Simulation summary

| formula | symmetry | system | method | remark | result |
|---|---|---|---|---|---|
| m-zirconium oxide | - | tellurium substituting for oxygen, 3-fold Zr-coordinated O site, mean distance 2.09 Å, total magnetic moment 1 μB for q = +3 and 0 μB for q = +2, metastable configuration for q = +3 | DFT-r2SCAN | it has rearranged away from the named sites; one charge is never the lowest (negative U); such values missed their lab check | emission width at 0 K (electron capture at charge +3) 0.49 eV |
| tantalum mononitride | P-6m2 | interstitial hydrogen (H_i) diffusion, tunneling neglected, along the fastest direction [001] | PBEsol + harmonic transition-state theory on rescaled r2SCAN geometries and vibrations | not checked against measurements | log10 of the diffusivity in m²/s (100 °C) -24.9; log10 of the diffusivity in m²/s (400 °C) -16.1; log10 of the diffusivity in m²/s (800 °C) -12.0; activation energy of diffusion (Arrhenius slope at 400 °C) 1.46 eV; log10 of the diffusion prefactor D0 in m²/s (400 °C) -5.2 |
| Co-substituted polar orthorhombic HfO2 with Co on 9.38% of cation sites and 4.69% of the O sites vacant to compensate it | - | zero stress, single Hf29Co3O61 SQS, single domain, axis 1 ∥ long axis, axis 3 ∥ P (fluorite reference) | DFT-HSE06 | not checked against measurements | piezoelectric constant e33 -0.80 C/m²; piezoelectric constant e31 -0.42 C/m²; piezoelectric constant e32 -0.89 C/m²; piezoelectric constant e15 0.12 C/m²; piezoelectric constant e24 0.75 C/m² |
| gaseous BMe2(SiCl3) | - | name: dimethyl(trichlorosilyl)borane | r2SCAN-D4//ωB97X-D3(BJ) | not checked against measurements | vertical ionization energy 9.58 eV; adiabatic ionization energy 8.82 eV; vertical electron affinity 0.54 eV; adiabatic electron affinity 1.19 eV; anion vertical detachment energy 1.70 eV |
| gas-phase reaction GaCl2(OCH2CF3) → GaCl2 + OCH2CF3 | - | - | a collision-limit estimate on ωB97M(2)//PBE0-D3(BJ) | not checked against measurements | log10 of an upper bound on the high-pressure rate constant in s⁻¹ (200 °C) -21.8; log10 of an upper bound on the high-pressure rate constant in s⁻¹ (300 °C) -14.5; log10 of an upper bound on the high-pressure rate constant in s⁻¹ (400 °C) -9.4 |
| amorphous 1:1:2 indium-gallium-zinc oxide | - | O atom (neighbours Zn at 1.92 Å (which has 4 O), Zn at 2.01 Å (3 O), Zn at 2.07 Å (4 O), Zn at 2.14 Å (4 O); 2.5 Å from the defect) at an O vacancy holding one H (charge +1; as H on metal; the missing O was bonded to 1 In and 3 Zn; nearest metals Zn at 1.8 Å, In at 2.1 Å, Zn at 2.3 Å, Zn at 2.5 Å and Zn at 3.6 Å) | HSE06 on r2SCAN geometries | such values missed their lab check; a learned potential made the glass; the sign means little, as η is near 1 | quadrupole coupling C_Q of ¹⁷O 1.79 MHz; field-gradient asymmetry η 0.92 |
| SiCl2CH3* → SiClCH3* + Cl* on Ni/Si-terminated NiSi(111) | - | - | rev-vdW-DF2 | this method missed its lab check | activation barrier from the adsorbed reactant 0.25 eV |
| near-interface Si dangling bond backed by three Si, HfO2 on Si(001) | - | 0.7 Å into the Si from interface 2, the lower (001) face of Si against HfO2, total charge 0, reaction: Si• + H2 → Si-H + H | DFT-HSE06 | one path at one site in one model; the bonds that change differ from those named; the released atom ends up bonded, not free; this method missed its lab check | forward barrier 0.85 eV; reverse barrier 0.87 eV; reaction energy (final less initial state) -0.03 eV |